- GaLaO$_2$S (space group P4mm): r2SCAN 4p orbital population per Ga atom (occupied states) 1.0, occupied Ga 4p band center relative to the valence band maximum -3.95 eV, 2p orbital population per O atom (occupied states) 4.8, occupied O 2p band center relative to the valence band maximum -2.19 eV, 3p orbital population per S atom (occupied states) 4.7, occupied S 3p band center relative to the valence band maximum -1.40 eV
- PdNiCaSi$_2$ (space group I-4m2): r2SCAN 3d orbital population per Ni atom (occupied states) 8.9, DOS-weighted average of E − E$_F$ over occupied Ni 3d states -2.09 eV, 4d orbital population per Pd atom (occupied states) 9.3, DOS-weighted average of E − E$_F$ over occupied Pd 4d states -4.29 eV, 3p orbital population per Si atom (occupied states) 3.2, DOS-weighted average of E − E$_F$ over occupied Si 3p states -3.44 eV
- MnSb$_2$F$_{12}$ (space group P-1): r2SCAN+U+rVV10 2p orbital population per F atom (occupied states) 5.6, occupied F 2p band center relative to the valence band maximum -3.57 eV
- BaAlBO$_3$F$_2$ (space group P-62c): r2SCAN 2p orbital population per O atom (occupied states) 5.1, occupied O 2p band center relative to the valence band maximum -2.09 eV, 2p orbital population per F atom (occupied states) 5.7, occupied F 2p band center relative to the valence band maximum -2.72 eV
- Bi$_2$Pd$_8$Se (space group C2/m): r2SCAN 4d orbital population per Pd atom (occupied states) 9.4, DOS-weighted average of E − E$_F$ over occupied Pd 4d states -2.65 eV, 6s orbital population per Bi atom (occupied states) 1.8, DOS-weighted average of E − E$_F$ over occupied Bi 6s states -11.19 eV, 6p orbital population per Bi atom (occupied states) 3.0, DOS-weighted average of E − E$_F$ over occupied Bi 6p states -4.00 eV
- CrTi2S6 (space group C2/m): r2SCAN+rVV10 3d orbital population per Cr atom (occupied states) 4.8, DOS-weighted average of E − E$_F$ over occupied Cr 3d states -2.15 eV, 3d orbital population per Ti atom (occupied states) 2.6, 3p orbital population per S atom (occupied states) 4.5, DOS-weighted average of E − E$_F$ over occupied S 3p states -2.61 eV
- Sn$_2$PdBaSi (space group I4mm): r2SCAN 5p orbital population per Sn atom (occupied states) 2.8, DOS-weighted average of E − E$_F$ over occupied Sn 5p states -3.07 eV, 3p orbital population per Si atom (occupied states) 3.0, DOS-weighted average of E − E$_F$ over occupied Si 3p states -2.90 eV
- Na$_2$MnU$_2$(C$_2$O$_4$)$_6$·4H$_2$O (space group P-1): r2SCAN+U 1s orbital population per H atom (occupied states) 0.4, occupied H 1s band center relative to the valence band maximum -8.17 eV, 2p orbital population per C atom (occupied states) 1.9, occupied C 2p band center relative to the valence band maximum -7.48 eV, 2p orbital population per O atom (occupied states) 4.7, occupied O 2p band center relative to the valence band maximum -4.51 eV